Relaxed structures from a DFT study of W on Si's site at the Si core of the basal 30° Shockley partial in SiC (P63mc)

They can include metastable forms and reference structures, such as a clean host or a free molecule. Learned potentials proposed many of the starting structures, and made any amorphous part.

The defect in the perfect supercell (C448Si447W, charge -1, net moment 3 μB), relaxed in r2SCAN:
896
Lattice="18.6574 -20.1532 -1.5388 18.6574 20.1532 1.5388 0 0 12.3107" pbc="T T T"
Si 17.772 -17.624 0.009
C 17.761 -15.724 0.009
Si 15.989 -15.113 0.002
Si 21.326 -15.112 0
C 15.989 -13.222 0.001
C 21.325 -13.223 0.002
Si 14.214 -12.596 0
Si 19.546 -12.597 -0.001
Si 24.877 -12.597 0
C 14.214 -10.7 0
C 19.546 -10.7 0
C 24.877 -10.702 0
Si 10.662 -10.079 0
Si 15.992 -10.079 0
Si 21.323 -10.079 0
Si 26.653 -10.079 0
C 10.662 -8.19 0
C 15.992 -8.189 0
C 21.323 -8.189 0
C 26.653 -8.19 0
Si 7.109 -7.559 0
Si 12.439 -7.559 0
Si 17.769 -7.559 0
Si 23.099 -7.559 0
Si 28.429 -7.559 0
C 7.111 -5.665 0
C 12.44 -5.664 0
C 17.769 -5.663 0
C 23.099 -5.664 -0.001
C 28.428 -5.664 -0.001
Si 5.334 -5.041 0
Si 10.664 -5.04 0
Si 15.993 -5.04 0
Si 21.322 -5.04 -0.001
Si 26.652 -5.04 0
Si 31.982 -5.039 -0.001
C 5.337 -3.153 0
C 10.665 -3.152 0
C 15.994 -3.151 0
C 21.322 -3.151 0
C 26.65 -3.152 0
C 31.979 -3.151 -0.001
Si 3.557 -2.522 0
Si 8.888 -2.52 0
Si 14.217 -2.521 0
Si 19.546 -2.52 0
Si 24.874 -2.52 0
Si 30.203 -2.519 0
C 35.353 -0.685 -0.001
C 3.564 -0.627 0.001
C 8.892 -0.626 0
C 14.218 -0.626 0
C 19.545 -0.626 0
C 24.872 -0.626 0
C 30.196 -0.626 0
Si 5.337 -0.001 0.001
Si 10.666 -0.002 0
Si 15.993 -0.002 0
Si 21.322 -0.002 0
Si 26.649 -0.002 0
C 18.658 -18.262 1.549
Si 20.434 -17.635 1.538
C 15.099 -15.738 1.541
C 20.434 -15.737 1.537
Si 18.655 -15.113 1.54
C 13.325 -13.227 1.539
C 18.658 -13.222 1.541
C 23.99 -13.227 1.539
Si 16.88 -12.596 1.539
Si 22.212 -12.596 1.54
C 11.549 -10.702 1.539
C 16.881 -10.7 1.539
C 22.212 -10.7 1.54
Si 13.327 -10.078 1.539
Si 18.658 -10.079 1.539
Si 23.988 -10.078 1.539
C 7.997 -8.191 1.539
C 13.327 -8.189 1.539
C 18.657 -8.189 1.539
C 23.988 -8.189 1.539
C 29.318 -8.191 1.539
Si 9.774 -7.559 1.539
Si 15.104 -7.559 1.539
Si 20.434 -7.559 1.539
Si 25.764 -7.559 1.539
C 9.776 -5.665 1.539
C 15.105 -5.664 1.538
C 20.434 -5.663 1.538
C 25.763 -5.664 1.538
C 31.093 -5.665 1.538
Si 7.999 -5.041 1.539
Si 13.328 -5.041 1.538
Si 18.657 -5.04 1.538
Si 23.987 -5.04 1.538
Si 29.317 -5.04 1.539
C 8.002 -3.153 1.539
C 13.329 -3.152 1.539
C 18.658 -3.151 1.538
C 23.986 -3.151 1.538
C 29.314 -3.152 1.539
Si 6.224 -2.52 1.539
Si 11.553 -2.52 1.539
Si 16.881 -2.52 1.539
Si 22.21 -2.52 1.538
Si 27.538 -2.52 1.539
Si 32.862 -2.519 1.544
C 6.23 -0.626 1.539
C 11.555 -0.626 1.538
C 16.882 -0.626 1.539
C 22.209 -0.626 1.539
C 27.535 -0.626 1.539
Si 8.003 -0.002 1.539
Si 13.33 -0.002 1.538
Si 18.658 -0.002 1.539
Si 23.986 -0.002 1.539
Si 29.313 -0.002 1.54
C 2.678 1.891 1.545
C 8.002 1.887 1.539
C 13.33 1.887 1.538
C 18.658 1.887 1.538
C 23.986 1.887 1.539
C 29.314 1.887 1.54
C 34.644 1.89 1.543
Si 4.448 2.518 1.542
Si 9.777 2.518 1.538
Si 15.105 2.518 1.538
Si 20.434 2.518 1.538
Si 25.764 2.517 1.539
Si 31.094 2.515 1.54
C 4.448 4.415 1.539
C 9.776 4.413 1.538
C 15.105 4.412 1.538
C 20.434 4.413 1.538
C 25.763 4.413 1.538
C 31.093 4.412 1.539
Si 7.998 5.036 1.538
Si 13.328 5.036 1.538
Si 18.658 5.037 1.538
Si 23.988 5.036 1.538
Si 29.318 5.035 1.539
C 7.997 6.926 1.539
C 13.328 6.925 1.538
C 18.657 6.925 1.538
C 23.987 6.925 1.539
C 29.317 6.925 1.539
Si 11.55 7.556 1.538
Si 16.881 7.556 1.538
Si 22.211 7.557 1.539
Si 27.542 7.556 1.539
C 11.55 9.45 1.539
C 16.881 9.45 1.539
C 22.212 9.45 1.539
C 27.542 9.45 1.539
Si 13.326 10.074 1.539
Si 18.658 10.076 1.539
Si 23.989 10.074 1.539
C 13.325 11.961 1.538
C 18.657 11.963 1.539
C 23.99 11.961 1.539
Si 15.102 12.594 1.538
Si 20.433 12.598 1.539
C 15.1 14.485 1.538
C 20.433 14.494 1.539
Si 18.656 15.132 1.539
C 18.657 17.047 1.539
Si 16.832 17.616 1.538
W 18.655 20.065 1.534
C 32.836 -0.626 1.556
Si 2.703 0.003 1.565
Si 34.611 -0.002 1.555
C 0.984 -0.675 1.696
Si 17.768 -17.635 3.081
C 17.766 -15.737 3.079
Si 15.99 -15.117 3.078
Si 21.321 -15.118 3.077
C 15.991 -13.226 3.078
C 21.324 -13.227 3.078
Si 14.215 -12.597 3.078
Si 19.546 -12.596 3.078
Si 24.877 -12.597 3.078
C 14.215 -10.701 3.078
C 19.547 -10.7 3.078
C 24.877 -10.702 3.078
Si 10.662 -10.079 3.078
Si 15.993 -10.079 3.078
Si 21.323 -10.078 3.078
Si 26.653 -10.079 3.078
C 10.662 -8.19 3.078
C 15.992 -8.189 3.078
C 21.323 -8.188 3.078
C 26.652 -8.19 3.077
Si 7.109 -7.559 3.078
Si 12.439 -7.559 3.078
Si 17.769 -7.559 3.077
Si 23.099 -7.559 3.077
Si 28.429 -7.559 3.077
C 7.111 -5.666 3.078
C 12.44 -5.664 3.077
C 17.769 -5.663 3.077
C 23.098 -5.664 3.077
C 28.427 -5.665 3.077
Si 5.334 -5.041 3.078
Si 10.664 -5.04 3.077
Si 15.993 -5.04 3.077
Si 21.322 -5.04 3.077
Si 26.651 -5.04 3.077
Si 31.98 -5.042 3.079
C 5.34 -3.154 3.079
C 10.666 -3.152 3.078
C 15.994 -3.151 3.077
C 21.322 -3.151 3.077
C 26.649 -3.152 3.078
C 31.975 -3.155 3.081
Si 3.564 -2.519 3.081
Si 8.889 -2.52 3.078
Si 14.217 -2.521 3.077
Si 19.546 -2.52 3.077
Si 24.874 -2.52 3.077
Si 30.201 -2.52 3.08
C 3.592 -0.628 3.096
C 8.892 -0.626 3.078
C 14.218 -0.626 3.077
C 19.545 -0.626 3.077
C 24.872 -0.626 3.078
C 30.19 -0.626 3.084
C 35.534 -0.628 3.081
Si 0.004 0.003 3.112
Si 5.352 -0.001 3.085
Si 10.666 -0.002 3.078
Si 15.994 -0.002 3.077
Si 21.321 -0.002 3.077
Si 26.649 -0.001 3.078
Si 31.965 -0.001 3.086
C 5.341 1.888 3.08
C 10.666 1.887 3.077
C 15.994 1.887 3.077
C 21.322 1.887 3.077
C 26.649 1.887 3.078
C 31.976 1.888 3.082
Si 7.113 2.518 3.079
Si 12.441 2.518 3.077
Si 17.77 2.518 3.077
Si 23.098 2.518 3.077
Si 28.427 2.518 3.078
Si 33.756 2.519 3.079
C 7.112 4.414 3.078
C 12.441 4.413 3.077
C 17.77 4.413 3.077
C 23.098 4.413 3.077
C 28.427 4.413 3.078
Si 5.332 5.036 3.078
Si 10.663 5.036 3.077
Si 15.993 5.036 3.077
Si 21.323 5.037 3.077
Si 26.652 5.036 3.077
Si 31.982 5.036 3.078
C 10.662 6.925 3.077
C 15.992 6.925 3.077
C 21.322 6.925 3.077
C 26.652 6.925 3.078
Si 8.885 7.556 3.077
Si 14.216 7.556 3.077
Si 19.546 7.557 3.077
Si 24.877 7.556 3.078
Si 30.207 7.556 3.078
C 24.877 9.45 3.078
C 8.885 9.451 3.078
C 14.215 9.45 3.078
C 19.546 9.451 3.077
Si 10.661 10.075 3.078
Si 15.992 10.075 3.078
Si 21.323 10.076 3.077
Si 26.654 10.074 3.078
C 15.992 11.963 3.078
C 21.323 11.964 3.077
Si 12.437 12.594 3.077
Si 17.769 12.597 3.076
Si 23.102 12.592 3.077
C 17.768 14.493 3.076
C 23.105 14.484 3.077
Si 15.985 15.106 3.082
Si 21.329 15.109 3.079
C 15.978 16.985 3.088
C 21.339 16.988 3.08
Si 19.568 17.623 3.115
C 18.655 -18.263 4.618
Si 20.433 -17.638 4.619
C 15.1 -15.739 4.616
C 20.434 -15.74 4.616
Si 18.655 -15.117 4.617
C 13.325 -13.227 4.617
C 18.658 -13.226 4.617
C 23.989 -13.228 4.616
Si 16.881 -12.597 4.617
Si 22.211 -12.598 4.616
C 11.55 -10.702 4.617
C 16.881 -10.701 4.617
C 22.212 -10.701 4.616
Si 13.327 -10.079 4.617
Si 18.658 -10.078 4.617
Si 23.988 -10.079 4.617
C 7.997 -8.19 4.617
C 13.327 -8.19 4.616
C 18.657 -8.188 4.616
C 23.987 -8.19 4.616
C 29.317 -8.191 4.616
Si 9.774 -7.559 4.617
Si 15.104 -7.559 4.616
Si 20.434 -7.559 4.616
Si 25.764 -7.559 4.616
C 9.776 -5.665 4.616
C 15.105 -5.664 4.616
C 20.434 -5.663 4.616
C 25.763 -5.664 4.616
C 31.091 -5.667 4.617
Si 7.999 -5.04 4.616
Si 13.328 -5.041 4.616
Si 18.657 -5.04 4.616
Si 23.987 -5.04 4.616
Si 29.315 -5.041 4.617
C 8.003 -3.153 4.617
C 13.33 -3.152 4.616
C 18.658 -3.151 4.616
C 23.985 -3.152 4.616
C 29.312 -3.153 4.617
Si 6.226 -2.52 4.618
Si 11.554 -2.521 4.616
Si 16.881 -2.52 4.616
Si 22.21 -2.52 4.616
Si 27.537 -2.52 4.617
Si 32.868 -2.52 4.617
C 0.89 -0.627 4.642
C 6.238 -0.626 4.622
C 11.556 -0.626 4.616
C 16.882 -0.626 4.616
C 22.208 -0.626 4.616
C 27.532 -0.626 4.618
C 32.864 -0.625 4.619
Si 2.67 -0.004 4.62
Si 8.007 -0.002 4.619
Si 13.331 -0.002 4.616
Si 18.658 -0.002 4.616
Si 23.985 -0.002 4.616
Si 29.309 -0.001 4.619
Si 34.646 -0.002 4.618
C 2.668 1.886 4.618
C 8.004 1.887 4.617
C 13.33 1.887 4.616
C 18.658 1.887 4.616
C 23.985 1.887 4.616
C 29.312 1.888 4.618
C 34.645 1.888 4.618
Si 4.444 2.516 4.617
Si 9.777 2.518 4.617
Si 15.106 2.518 4.616
Si 20.434 2.518 4.616
Si 25.762 2.518 4.616
Si 31.092 2.518 4.618
C 4.444 4.413 4.616
C 9.776 4.413 4.616
C 15.105 4.412 4.616
C 20.434 4.413 4.616
C 25.763 4.413 4.616
C 31.091 4.414 4.617
Si 7.998 5.036 4.616
Si 13.328 5.036 4.616
Si 18.658 5.037 4.616
Si 23.987 5.037 4.616
Si 29.317 5.036 4.617
C 7.998 6.925 4.616
C 13.328 6.925 4.616
C 18.658 6.925 4.616
C 23.987 6.925 4.616
C 29.317 6.926 4.617
Si 11.55 7.556 4.616
Si 16.881 7.556 4.616
Si 22.211 7.557 4.616
Si 27.541 7.556 4.617
C 11.55 9.45 4.616
C 16.881 9.45 4.616
C 22.211 9.451 4.616
C 27.542 9.451 4.617
Si 13.326 10.074 4.616
Si 18.657 10.076 4.616
Si 23.989 10.075 4.617
C 13.325 11.961 4.616
C 18.657 11.963 4.616
C 23.989 11.962 4.617
Si 15.101 12.591 4.618
Si 20.434 12.595 4.617
C 15.098 14.482 4.62
C 20.435 14.486 4.617
Si 18.654 15.109 4.621
C 18.651 16.987 4.628
Si 16.877 17.631 4.616
Si 17.771 -17.634 6.157
C 17.766 -15.737 6.153
Si 15.99 -15.116 6.155
Si 21.321 -15.119 6.156
C 15.991 -13.225 6.155
C 21.324 -13.227 6.155
Si 14.215 -12.597 6.156
Si 19.546 -12.596 6.155
Si 24.877 -12.597 6.155
C 14.215 -10.701 6.156
C 19.547 -10.7 6.155
C 24.877 -10.702 6.155
Si 10.662 -10.079 6.155
Si 15.993 -10.079 6.156
Si 21.323 -10.078 6.155
Si 26.653 -10.079 6.155
C 10.662 -8.19 6.155
C 15.992 -8.189 6.155
C 21.323 -8.188 6.155
C 26.652 -8.19 6.155
Si 7.108 -7.559 6.155
Si 12.439 -7.559 6.155
Si 17.769 -7.559 6.155
Si 23.099 -7.559 6.155
Si 28.429 -7.559 6.155
C 7.11 -5.665 6.155
C 12.441 -5.664 6.155
C 17.769 -5.663 6.155
C 23.098 -5.664 6.155
C 28.426 -5.666 6.155
Si 5.332 -5.039 6.155
Si 10.664 -5.041 6.155
Si 15.993 -5.04 6.155
Si 21.322 -5.04 6.155
Si 26.651 -5.041 6.155
Si 31.98 -5.041 6.155
C 5.335 -3.152 6.155
C 10.667 -3.152 6.155
C 15.994 -3.151 6.155
C 21.322 -3.151 6.155
C 26.648 -3.152 6.155
C 31.978 -3.154 6.155
Si 3.556 -2.518 6.155
Si 8.891 -2.52 6.155
Si 14.217 -2.521 6.155
Si 19.546 -2.52 6.155
Si 24.873 -2.52 6.155
Si 30.202 -2.52 6.155
C 3.564 -0.626 6.156
C 8.898 -0.626 6.155
C 14.218 -0.626 6.155
C 19.545 -0.626 6.155
C 24.87 -0.626 6.155
C 30.198 -0.626 6.155
C 35.533 -0.627 6.155
Si -0.002 0.001 6.157
Si 5.338 -0.002 6.156
Si 10.669 -0.002 6.155
Si 15.994 -0.002 6.155
Si 21.321 -0.002 6.155
Si 26.646 -0.001 6.155
Si 31.977 -0.001 6.157
C 5.337 1.887 6.155
C 10.668 1.887 6.155
C 15.994 1.887 6.155
C 21.321 1.887 6.155
C 26.648 1.887 6.155
C 31.979 1.888 6.156
Si 7.111 2.517 6.155
Si 12.442 2.518 6.155
Si 17.77 2.518 6.155
Si 23.098 2.518 6.155
Si 28.426 2.519 6.156
Si 33.758 2.517 6.157
C 7.11 4.413 6.155
C 12.441 4.413 6.155
C 17.77 4.412 6.155
C 23.098 4.413 6.155
C 28.426 4.414 6.155
Si 5.331 5.035 6.155
Si 10.663 5.036 6.155
Si 15.993 5.036 6.155
Si 21.323 5.037 6.155
Si 26.652 5.036 6.155
Si 31.982 5.036 6.155
C 10.663 6.925 6.155
C 15.992 6.924 6.155
C 21.322 6.925 6.155
C 26.652 6.925 6.155
Si 8.885 7.556 6.155
Si 14.215 7.556 6.155
Si 19.546 7.556 6.155
Si 24.876 7.556 6.155
Si 30.207 7.556 6.155
C 14.215 9.449 6.155
C 8.885 9.451 6.155
C 19.546 9.45 6.155
C 24.877 9.45 6.155
Si 10.661 10.074 6.155
Si 15.992 10.073 6.155
Si 21.323 10.075 6.155
Si 26.654 10.075 6.155
C 15.991 11.959 6.156
C 21.323 11.962 6.155
Si 12.436 12.593 6.155
Si 17.767 12.591 6.156
Si 23.1 12.595 6.155
C 17.765 14.482 6.157
C 23.101 14.489 6.155
Si 15.988 15.111 6.156
Si 21.323 15.114 6.155
C 15.987 16.998 6.156
C 21.325 17.002 6.156
Si 19.544 17.636 6.161
Si 18.654 -20.15 7.677
C 18.66 -18.262 7.689
Si 20.433 -17.636 7.695
C 15.099 -15.737 7.692
C 20.434 -15.737 7.695
Si 18.654 -15.116 7.694
C 13.325 -13.227 7.694
C 18.658 -13.224 7.693
C 23.99 -13.227 7.693
Si 16.881 -12.597 7.695
Si 22.212 -12.596 7.693
C 11.55 -10.702 7.694
C 16.881 -10.7 7.694
C 22.212 -10.7 7.693
Si 13.327 -10.079 7.694
Si 18.658 -10.079 7.694
Si 23.988 -10.078 7.694
C 7.997 -8.191 7.694
C 13.327 -8.189 7.694
C 18.658 -8.189 7.694
C 23.988 -8.189 7.694
C 29.317 -8.191 7.694
Si 9.774 -7.559 7.694
Si 15.104 -7.559 7.694
Si 20.434 -7.559 7.694
Si 25.764 -7.559 7.694
C 9.776 -5.665 7.694
C 15.105 -5.664 7.694
C 20.434 -5.663 7.694
C 25.763 -5.664 7.694
C 31.091 -5.667 7.693
Si 7.999 -5.041 7.693
Si 13.328 -5.041 7.694
Si 18.657 -5.04 7.694
Si 23.987 -5.04 7.694
Si 29.315 -5.041 7.693
C 8.003 -3.153 7.693
C 13.33 -3.152 7.694
C 18.658 -3.151 7.694
C 23.985 -3.152 7.694
C 29.312 -3.153 7.693
Si 6.226 -2.52 7.693
Si 11.554 -2.521 7.694
Si 16.881 -2.52 7.694
Si 22.21 -2.52 7.694
Si 27.537 -2.52 7.693
Si 32.868 -2.52 7.693
C 0.888 -0.624 7.672
C 6.237 -0.626 7.689
C 11.556 -0.626 7.694
C 16.882 -0.626 7.694
C 22.208 -0.626 7.694
C 27.532 -0.626 7.692
C 32.863 -0.626 7.692
Si 2.668 -0.003 7.692
Si 8.007 -0.002 7.692
Si 13.331 -0.002 7.694
Si 18.658 -0.002 7.694
Si 23.985 -0.002 7.694
Si 29.309 -0.001 7.692
Si 34.645 -0.005 7.694
C 2.669 1.886 7.695
C 8.003 1.887 7.693
C 13.331 1.887 7.694
C 18.658 1.887 7.694
C 23.985 1.887 7.694
C 29.312 1.888 7.693
C 34.646 1.887 7.696
Si 4.444 2.514 7.694
Si 9.777 2.518 7.693
Si 15.106 2.518 7.694
Si 20.434 2.518 7.694
Si 25.763 2.518 7.694
Si 31.092 2.517 7.694
C 4.444 4.412 7.693
C 9.776 4.413 7.693
C 15.105 4.412 7.694
C 20.434 4.412 7.694
C 25.763 4.413 7.694
C 31.091 4.414 7.693
Si 7.998 5.036 7.693
Si 13.328 5.036 7.694
Si 18.658 5.036 7.694
Si 23.987 5.036 7.694
Si 29.317 5.036 7.694
C 7.998 6.925 7.694
C 13.327 6.924 7.694
C 18.658 6.925 7.694
C 23.987 6.925 7.694
C 29.317 6.926 7.694
Si 11.55 7.556 7.694
Si 16.881 7.555 7.694
Si 22.211 7.556 7.694
Si 27.541 7.556 7.694
C 11.549 9.45 7.694
C 16.881 9.448 7.694
C 22.211 9.45 7.694
C 27.542 9.451 7.694
Si 13.326 10.074 7.694
Si 18.658 10.074 7.694
Si 23.988 10.075 7.694
C 13.325 11.961 7.694
C 18.658 11.96 7.694
C 23.989 11.963 7.694
Si 15.101 12.592 7.694
Si 20.434 12.595 7.694
C 15.099 14.485 7.693
C 20.434 14.488 7.694
Si 18.654 15.111 7.694
C 18.654 16.996 7.694
Si 16.877 17.633 7.694
Si 17.77 -17.646 9.235
C 17.762 -15.732 9.224
Si 15.992 -15.116 9.231
Si 21.326 -15.112 9.232
C 15.989 -13.224 9.233
C 21.325 -13.222 9.231
Si 14.215 -12.597 9.233
Si 19.546 -12.597 9.233
Si 24.877 -12.597 9.232
C 14.214 -10.701 9.233
C 19.546 -10.7 9.233
C 24.877 -10.702 9.233
Si 10.662 -10.079 9.233
Si 15.992 -10.079 9.233
Si 21.323 -10.079 9.233
Si 26.653 -10.079 9.233
C 10.662 -8.19 9.233
C 15.992 -8.189 9.233
C 21.323 -8.189 9.233
C 26.652 -8.19 9.233
Si 7.109 -7.559 9.233
Si 12.439 -7.559 9.233
Si 17.769 -7.559 9.233
Si 23.099 -7.559 9.233
Si 28.429 -7.559 9.233
C 7.111 -5.666 9.232
C 12.44 -5.664 9.232
C 17.769 -5.664 9.232
C 23.098 -5.664 9.233
C 28.427 -5.665 9.232
Si 5.334 -5.041 9.232
Si 10.664 -5.04 9.232
Si 15.993 -5.041 9.233
Si 21.322 -5.04 9.233
Si 26.651 -5.04 9.233
Si 31.98 -5.041 9.231
C 5.34 -3.154 9.231
C 10.666 -3.152 9.233
C 15.994 -3.151 9.233
C 21.322 -3.151 9.233
C 26.649 -3.152 9.233
C 31.975 -3.155 9.229
Si 3.564 -2.52 9.229
Si 8.889 -2.52 9.233
Si 14.217 -2.521 9.233
Si 19.546 -2.52 9.233
Si 24.874 -2.52 9.233
Si 30.201 -2.52 9.23
C 3.59 -0.627 9.215
C 8.892 -0.626 9.233
C 14.218 -0.626 9.233
C 19.545 -0.626 9.233
C 24.872 -0.626 9.233
C 30.189 -0.626 9.227
C 35.531 -0.634 9.227
Si 5.35 -0.001 9.225
Si 10.666 -0.002 9.233
Si 15.994 -0.002 9.233
Si 21.321 -0.002 9.233
Si 26.649 -0.002 9.233
Si 31.965 0 9.225
C 5.34 1.888 9.232
C 10.666 1.887 9.233
C 15.994 1.887 9.233
C 21.322 1.887 9.233
C 26.649 1.887 9.233
C 31.976 1.889 9.23
Si 7.112 2.518 9.232
Si 12.441 2.518 9.232
Si 17.77 2.518 9.233
Si 23.098 2.518 9.233
Si 28.428 2.518 9.233
Si 33.756 2.519 9.235
C 7.112 4.414 9.232
C 12.441 4.413 9.232
C 17.77 4.412 9.232
C 23.098 4.413 9.233
C 28.427 4.413 9.233
Si 5.332 5.035 9.232
Si 10.663 5.036 9.232
Si 15.993 5.036 9.233
Si 21.323 5.037 9.233
Si 26.653 5.036 9.233
Si 31.982 5.035 9.232
C 10.662 6.925 9.233
C 15.992 6.924 9.233
C 21.322 6.925 9.233
C 26.652 6.925 9.233
Si 8.885 7.556 9.233
Si 14.215 7.555 9.233
Si 19.546 7.556 9.233
Si 24.876 7.556 9.233
Si 30.207 7.556 9.233
C 14.215 9.449 9.233
C 8.884 9.45 9.233
C 19.546 9.45 9.233
C 24.877 9.45 9.233
Si 10.661 10.074 9.233
Si 15.992 10.073 9.232
Si 21.323 10.075 9.233
Si 26.654 10.074 9.233
C 15.99 11.959 9.232
C 21.323 11.962 9.232
Si 12.436 12.593 9.232
Si 17.767 12.591 9.232
Si 23.1 12.595 9.233
C 17.764 14.481 9.23
C 23.101 14.489 9.232
Si 15.988 15.11 9.231
Si 21.322 15.115 9.232
C 15.986 16.996 9.23
C 21.324 17.002 9.232
Si 19.543 17.638 9.228
C 0.982 -0.685 10.617
Si 2.704 -0.001 10.749
C 18.667 -18.169 10.784
Si 20.442 -17.62 10.779
C 15.102 -15.737 10.772
C 20.446 -15.722 10.771
Si 18.655 -15.124 10.77
C 13.325 -13.227 10.772
C 18.657 -13.227 10.772
C 23.99 -13.227 10.772
Si 16.88 -12.597 10.772
Si 22.211 -12.596 10.772
C 11.549 -10.702 10.772
C 16.881 -10.7 10.772
C 22.212 -10.7 10.772
Si 13.327 -10.078 10.772
Si 18.658 -10.079 10.772
Si 23.988 -10.078 10.772
C 7.997 -8.191 10.772
C 13.327 -8.189 10.772
C 18.657 -8.189 10.772
C 23.988 -8.189 10.772
C 29.317 -8.191 10.772
Si 9.774 -7.559 10.772
Si 15.104 -7.559 10.772
Si 20.434 -7.559 10.772
Si 25.764 -7.559 10.771
C 9.776 -5.665 10.771
C 15.105 -5.664 10.771
C 20.434 -5.664 10.771
C 25.763 -5.664 10.771
C 31.093 -5.665 10.771
Si 7.999 -5.04 10.771
Si 13.328 -5.041 10.771
Si 18.657 -5.041 10.771
Si 23.987 -5.04 10.771
Si 29.317 -5.04 10.771
C 8.001 -3.152 10.771
C 13.329 -3.152 10.772
C 18.658 -3.151 10.772
C 23.986 -3.151 10.772
C 29.314 -3.152 10.771
Si 6.224 -2.52 10.771
Si 11.553 -2.521 10.772
Si 16.881 -2.52 10.772
Si 22.21 -2.52 10.772
Si 27.539 -2.52 10.771
Si 32.863 -2.516 10.766
C 6.23 -0.625 10.771
C 11.555 -0.626 10.772
C 16.882 -0.626 10.772
C 22.209 -0.626 10.772
C 27.535 -0.626 10.771
C 32.838 -0.623 10.754
Si 8.003 -0.002 10.771
Si 13.33 -0.002 10.772
Si 18.658 -0.002 10.772
Si 23.986 -0.002 10.772
Si 29.313 -0.002 10.771
Si 34.627 0.001 10.758
C 2.674 1.89 10.772
C 8.002 1.887 10.771
C 13.33 1.887 10.772
C 18.658 1.887 10.772
C 23.986 1.887 10.772
C 29.314 1.887 10.772
C 34.64 1.891 10.771
Si 4.447 2.518 10.771
Si 9.777 2.517 10.771
Si 15.105 2.518 10.771
Si 20.434 2.518 10.772
Si 25.763 2.517 10.772
Si 31.096 2.516 10.772
C 4.447 4.415 10.77
C 9.776 4.413 10.771
C 15.105 4.412 10.771
C 20.434 4.413 10.771
C 25.763 4.412 10.772
C 31.093 4.413 10.772
Si 7.998 5.036 10.771
Si 13.328 5.036 10.771
Si 18.658 5.037 10.771
Si 23.988 5.036 10.771
Si 29.318 5.035 10.772
C 7.997 6.926 10.771
C 13.327 6.924 10.772
C 18.658 6.925 10.772
C 23.987 6.925 10.772
C 29.317 6.925 10.772
Si 11.55 7.556 10.772
Si 16.881 7.556 10.772
Si 22.211 7.557 10.772
Si 27.542 7.556 10.772
C 11.549 9.45 10.772
C 16.881 9.45 10.772
C 22.211 9.451 10.772
C 27.542 9.451 10.772
Si 13.326 10.074 10.772
Si 18.657 10.075 10.772
Si 23.989 10.074 10.771
C 13.325 11.961 10.771
C 18.657 11.963 10.772
C 23.99 11.962 10.771
Si 15.101 12.591 10.77
Si 20.434 12.594 10.771
C 15.098 14.481 10.767
C 20.434 14.486 10.771
Si 18.654 15.107 10.765
C 18.651 16.984 10.759
Si 16.877 17.629 10.77
Si 31.975 -0.003 12.308
C 5.338 1.888 12.311
C 10.666 1.887 12.31
C 15.994 1.887 12.31
C 21.322 1.887 12.31
C 26.65 1.887 12.311
C 31.979 1.886 12.312
Si 7.111 2.518 12.31
Si 12.441 2.518 12.31
Si 17.77 2.518 12.31
Si 23.099 2.518 12.31
Si 28.428 2.517 12.311
Si 33.76 2.517 12.31
C 7.111 4.413 12.31
C 12.44 4.413 12.31
C 17.77 4.413 12.31
C 23.098 4.413 12.31
C 28.428 4.413 12.311
Si 5.332 5.036 12.31
Si 10.663 5.036 12.31
Si 15.993 5.036 12.31
Si 21.323 5.037 12.31
Si 26.653 5.036 12.31
Si 31.985 5.035 12.311
C 10.662 6.925 12.31
C 15.992 6.925 12.31
C 21.322 6.925 12.31
C 26.652 6.925 12.311
Si 8.885 7.556 12.31
Si 14.216 7.556 12.31
Si 19.546 7.557 12.31
Si 24.877 7.556 12.31
Si 30.207 7.555 12.311
C 24.877 9.45 12.31
C 8.884 9.451 12.311
C 14.215 9.45 12.31
C 19.546 9.451 12.311
Si 10.661 10.075 12.31
Si 15.992 10.075 12.31
Si 21.323 10.076 12.311
Si 26.654 10.074 12.311
C 15.992 11.963 12.31
C 21.323 11.964 12.311
Si 12.437 12.594 12.31
Si 17.769 12.597 12.312
Si 23.102 12.592 12.31
C 17.768 14.493 12.312
C 23.106 14.483 12.31
Si 15.985 15.107 12.305
Si 21.33 15.107 12.309
C 15.978 16.984 12.299
C 21.34 16.986 12.307
Si 19.568 17.616 12.272
